TM gives tetragonal Ir8Al (001) (I4/mmm) (7.7 Å thick layer) a calculated electronic band gap of 0.00 eV.
HSE03 predicts that orthorhombic Zr2NiPt (Pmc21) has a mean atomic volume of 17.9 Å³ per atom.